Computed values

| formula | case | theory | remark | result | lab value |
|---|---|---|---|---|---|
| P63/mcm Hf5Si3(10-10) on Pm-3m NdHg(110) | - | r²SCAN+rVV10 | - | work of separation 2.81 J/m²; shortest nearest-neighbor distance across the interface 2.94 angstrom; work function of Hf5Si3 minus that of NdHg 0.60 eV | - |
| HfSiO4 with a crystalline ZrAlC2 overlayer, with 2 interfacial O atoms per nm² | - | r²SCAN | a learned potential made the glass | vacuum work function of the electrode cleaved from the insulator 4.032 eV; unrelaxed work of separation 2.036 J/m² | - |
| Fm-3m LaS(100) deposited on Pn-3m Cu2O(110) | - | r²SCAN+rVV10 with HSE06 band edges | this method failed a lab check: a barrier's change between two metals on one substrate | Schottky barrier to the conduction band 0.36 eV; Schottky barrier to the valence band 1.60 eV | - |
| Cmcm HfGe2(010) deposited on Cmc2_1 Bi2GeO5(100) | - | r²SCAN+rVV10 with HSE06 band edges | this method failed a lab check: a barrier's change between two metals on one substrate | Schottky barrier to the valence band 2.75 eV | - |
| Al-terminated Ti2AlC(0001)/RuAl(110) interface | - | r²SCAN+rVV10 | this method failed its lab check | work of separation 3.97 J/m²; interfacial work of adhesion (bounded above by 2γ of the metal) 3.97 J/m²; contact angle (CA) 62 degrees | - |
| ZnO(10−10)/Pd(111) interface | - | r²SCAN+rVV10 | - | vertical distance across the interface 2.10 angstrom | - |
| Cmcm SrSn(001)/P2_12_12_1 Rb2S5(001) stack | - | r²SCAN+rVV10 | - | shortest nearest-neighbor distance across the interface 2.48 angstrom; interface dipole potential 0.06 eV | - |
| I-42d CuInSe2(101)/I-42d AgAlSe2(101) stack | - | r²SCAN+rVV10 | - | work of separation 1.12 J/m²; distance between the closest film and substrate atoms 2.40 angstrom; interface dipole energy -0.06 eV | - |
| HfO2 with a Rh3Sn overlayer | - | r²SCAN | a learned potential made the glass | vacuum work function of the electrode cleaved from the insulator 4.482 eV; unrelaxed work of separation 0.986 J/m² | - |
| Fm-3m Pt(110)/P-43m Cu3TaTe4(110) stack | - | r²SCAN+rVV10 | this method failed a lab check: work of separation | work of separation 2.57 J/m² | - |
| Au2Ga–Si(111) interface | - | r²SCAN with HSE06 band edges | this method failed its lab check | Schottky barrier to the conduction band 0.80 eV; Schottky barrier to the valence band 0.31 eV | - |
| I-42d MgGeAs2(110)/Ia-3 La2O3(110) stack | - | r²SCAN+rVV10 | - | work of separation 1.31 J/m²; shortest nearest-neighbor distance across the interface 1.83 angstrom; interface dipole potential 2.68 eV | - |
| I41md NbAs(101) on Imma Zn2SnO4(010) [spinel (110)] | - | r²SCAN+rVV10 | - | shortest nearest-neighbor distance across the interface 1.81 angstrom; interface dipole potential 0.06 eV | - |
| P6_3/mmc Ti2AlC(0001)/Pm-3m TlCl(110) stack | - | r²SCAN+rVV10 | - | shortest nearest-neighbor distance across the interface 2.47 angstrom; interface dipole potential 0.72 eV | - |
| I4/m Zr5Te4(110) on P-3m1 CaI2(0001) | - | r²SCAN+rVV10 with HSE06 band edges | this method failed a lab check: a barrier's change between two metals on one substrate | Schottky barrier to the conduction band 0.85 eV; Schottky barrier to the valence band 3.43 eV | - |
| interstitial F atom at the Si0.75Ge0.25-on-Si(110) interface | 1.19×10¹⁴ per cm² | r²SCAN | the alloy is an ordered stand-in | energy of segregation from the silicon interior to the interface -0.04 eV; bulk-to-interface segregation energy ΔE_seg (Si0.75Ge0.25 bulk reference) 0.00 eV; solute partitioning energy from silicon into Si0.75Ge0.25 -0.03 eV | - |
| Dy–In2AsP(110) interface | - | r²SCAN | - | specific interface energy γi -3.84 J/m² | - |
| ZrO2 with a crystalline AlNb overlayer, with 7 interfacial O atoms per nm² | - | r²SCAN | a learned potential made the glass | vacuum work function of the electrode cleaved from the insulator 4.517 eV; unrelaxed work of separation 2.715 J/m² | - |
| GaS/GeSe heterobilayer | - | r²SCAN+rVV10 with HSE06 band edges | - | conduction band discontinuity ΔEc (positive if higher in GaS) -0.344 eV | - |
| film of P2Zr2O9 on 4H-SiC | - | r²SCAN with hybrid band edges | a learned potential made the glass; this method failed a lab check: barrier for electrons | conduction band discontinuity ΔEc (positive if higher in P2Zr2O9) 1.89 eV | - |
| Al2O3 with a Ru3Cu overlayer | - | r²SCAN with HSE06 band edges | a learned potential made the glass; doubtful | Schottky barrier to the valence band 3.937 eV | - |
| HfGe2 on 3C-SiC(110) | - | r²SCAN with HSE06 band edges | this method failed its lab check | Schottky barrier to the conduction band 0.69 eV; Schottky barrier to the valence band 1.53 eV | - |
| Fm-3m ZrN(100) deposited on Fm-3m Li3Sb(100) | - | r²SCAN+rVV10 with HSE06 band edges | this method failed a lab check: a barrier's change between two metals on one substrate | Schottky barrier to the conduction band 0.15 eV; Schottky barrier to the valence band 0.88 eV | - |
| Fddd Ag2SeO4(001)/R3m InSe(0001) heterostructure | - | r²SCAN+rVV10 with HSE06 band edges | - | valence band discontinuity ΔEv (positive if higher in Ag2SeO4) -0.65 eV; conduction band discontinuity ΔEc (positive if higher in Ag2SeO4) 0.26 eV | - |
| CaSi–Si(001) interface, with C segregation | - | r²SCAN with HSE06 band edges | this method failed its lab check | Schottky barrier to the conduction band 0.45 eV; Schottky barrier to the valence band 0.67 eV | - |
| Cmcm HfSi2(010) on Amm2 BaTiO3(100) | - | r²SCAN+rVV10 with HSE06 band edges | this method failed a lab check: a barrier's change between two metals on one substrate | Schottky barrier to the conduction band 0.33 eV; Schottky barrier to the valence band 3.19 eV | - |
| film of Ta0.9Sn0.1O2.45 on 4H-SiC | - | r²SCAN with hybrid band edges | a learned potential made the glass | valence band discontinuity ΔEv (positive if higher in 4H-SiC) 2.00 eV | - |
| MgO(001)/Pt(001) interface | - | r²SCAN+rVV10 | this method failed a lab check: a work of adhesion's change between two substrates | work of separation 1.08 J/m²; interfacial work of adhesion (bounded above by 2γ of the metal) 1.08 J/m²; contact angle (CA) 125 degrees | Pt on MgO: work of adhesion = 1.51 J/m² ((100) face, solid metal particles, ultrahigh vacuum, GISAXS particle shape) |
| P6_3/mmc Ti2AlN(0001)/Fd-3m CoAl2O4(111) stack | - | r²SCAN+rVV10 | - | shortest nearest-neighbor distance across the interface 1.91 angstrom; interface dipole potential 0.42 eV | - |
| MgSiN2(010)/Mo(110) interface | - | r²SCAN+rVV10 | this method failed its lab check | work of separation 2.42 J/m²; interfacial work of adhesion (bounded above by 2γ of the metal) 2.42 J/m²; contact angle (CA) 106 degrees | - |
| P6_3/m Si3N4(0001)/Fm-3m CoSi2(111) stack | - | r²SCAN+rVV10 | this method missed its lab check | cross-plane DC dielectric constant of the film 7.78 | - |
| P4_12_12 Ti5Si4(001)/Fm-3m Au(100) stack | - | r²SCAN+rVV10 | - | work of separation 3.15 J/m²; shortest nearest-neighbor distance across the interface 2.40 angstrom; work function of Ti5Si4 minus that of Au -0.78 eV | - |